tetragonal TlPbLaSe<sub>6</sub> (I422) by r²SCAN → mass density 6.64 g/cc, signed distance to the hull of all other phases (positive above) 53 meV per atom, E<sub>coh</sub> 3.52 eV per atom
BiXeF9 (P-1) by r2SCAN+D4 → mass density 4.94 g/cc
orthorhombic EuGdLuO<sub>4</sub> (Pmc2<sub>1</sub>) by r²SCAN → mass density 8.99 g/cc, signed distance to the hull of all other phases (positive above) 18 meV per atom, E<sub>coh</sub> 6.68 eV per atom
tetragonal Ce<sub>2</sub>BiN<sub>2</sub> (I4/mmm) by r²SCAN → mass density 7.93 g/cc, signed distance to the hull of all other phases (positive above) -121 meV per atom, E<sub>coh</sub> 5.44 eV per atom, density of states at the Fermi level 0.23 per eV per atom
Ti4FeSi3 (I4/mcm) by r²SCAN → mass density 4.80 g/cc, E<sub>coh</sub> 5.40 eV per atom, density of states at the Fermi level 0.673 per eV per atom
rhombohedral BC<sub>2</sub>N (R3m) by PBE → mass density 3.45 g/cc, signed distance to the hull of all other phases (positive above) 288 meV per atom, E<sub>coh</sub> 7.15 eV per atom
hexagonal BaAgBi (P6<sub>3</sub>/mmc) by PBE → mass density 7.36 g/cc, signed distance to the hull of all other phases (positive above) -83 meV per atom, E<sub>coh</sub> 3.00 eV per atom, density of states at the Fermi level 0.02 per eV per atom
hexagonal Hf<sub>2</sub>S (dihafnium sulfide) (P6<sub>3</sub>/mmc) by r²SCAN → mass density 11.15 g/cc, E<sub>coh</sub> 6.44 eV per atom, density of states at the Fermi level 0.362 per eV per atom; vs expt.: density = 11 g/cm³ (x-ray)
rhombohedral Al<sub>4</sub>Si<sub>2</sub>C<sub>5</sub> (R-3m), without spin polarization by r²SCAN → mass density 3.07 g/cc, E<sub>coh</sub> 5.79 eV per atom
ThCoGa (P-62m), no spin by r²SCAN → mass density 10.77 g/cc, E<sub>coh</sub> 4.95 eV per atom, density of states at the Fermi level 0.662 per eV per atom
rhombohedral ScTaCo<sub>2</sub>Sb<sub>2</sub> (R3m) by PBE → mass density 8.98 g/cc, signed distance to the hull of all other phases (positive above) -118 meV per atom, E<sub>coh</sub> 5.20 eV per atom
triclinic NH<sub>4</sub>SF<sub>3</sub> (P-1) by PBE+D3 → mass density 1.87 g/cc
hexagonal Yb<sub>7</sub>Au<sub>3</sub> (P6<sub>3</sub>mc) by r²SCAN → mass density 10.53 g/cc, signed distance to the hull of all other phases (positive above) -1 meV per atom, E<sub>coh</sub> 3.10 eV per atom, density of states at the Fermi level 0.84 per eV per atom
rhombohedral SrSn<sub>2</sub>P<sub>2</sub> (R-3m) by PBE → mass density 4.81 g/cc, signed distance to the hull of all other phases (positive above) -45 meV per atom, E<sub>coh</sub> 3.52 eV per atom, density of states at the Fermi level 0.028 per eV per atom
triclinic PNH<sub>3</sub>I<sub>3</sub> (P1) by optB86b-vdW → mass density 3.73 g/cc
ZrIBr (Pnma) by r2SCAN+rVV10 → mass density 5.71 g/cc, signed distance to the hull of all other phases (positive above) -3 meV per atom, E<sub>coh</sub> 4.25 eV per atom
tetragonal TlSrF<sub>3</sub> (P4/nmm) by r²SCAN → mass density 6.06 g/cc, signed distance to the hull of all other phases (positive above) 5 meV per atom, E<sub>coh</sub> 4.60 eV per atom
trigonal Ni<sub>5</sub>Ga<sub>4</sub> (P-31m) by r²SCAN → mass density 8.98 g/cc, signed distance to the hull of all other phases (positive above) 45 meV per atom, E<sub>coh</sub> 4.19 eV per atom, density of states at the Fermi level 0.53 per eV per atom
clinopyroxene FeMgSi2O6 (C2/c) by r2SCAN+U → mass density 3.66 g/cc
tetragonal CsNaHfF<sub>6</sub> (P4/nmm) by r²SCAN → mass density 4.28 g/cc, signed distance to the hull of all other phases (positive above) 27 meV per atom, E<sub>coh</sub> 5.15 eV per atom
cubic BaSrScOsO<sub>6</sub> (F-43m) by r²SCAN → mass density 6.99 g/cc, E<sub>coh</sub> 6.08 eV per atom
monoclinic SrRuOF<sub>4</sub> (C2/c) by r²SCAN → mass density 4.24 g/cc, E<sub>coh</sub> 4.80 eV per atom
tetragonal K<sub>2</sub>Sr(O<sub>2</sub>)<sub>2</sub> (P-4m2) by r²SCAN → mass density 3.40 g/cc, signed distance to the hull of all other phases (positive above) 226 meV per atom, E<sub>coh</sub> 3.49 eV per atom
hexagonal Ta<sub>2</sub>WC<sub>3</sub> (P6<sub>3</sub>/mmc) by r²SCAN → mass density 14.89 g/cc, signed distance to the hull of all other phases (positive above) 106 meV per atom, E<sub>coh</sub> 8.20 eV per atom, density of states at the Fermi level 0.23 per eV per atom